* CuInP2S6-type monolayer of CuBiP2S6 in its polar form, the polar form is taken with its dipole pointing up, doped by two symmetric gates, carriers at 300 K, atoms held fixed: DFT (PBEsol) (remark: not checked against measurements; rough if the carriers fill a light pocket) Fermi level minus the valence band maximum with 10×10¹³ holes per cm² -23 meV, Fermi level minus the valence band maximum with 3×10¹³ holes per cm² 25 meV, Fermi level minus the valence band maximum with 1×10¹³ holes per cm² 58 meV, Fermi level minus the conduction band minimum with 1×10¹³ electrons per cm² 3 meV, Fermi level minus the conduction band minimum with 3×10¹³ electrons per cm² 53 meV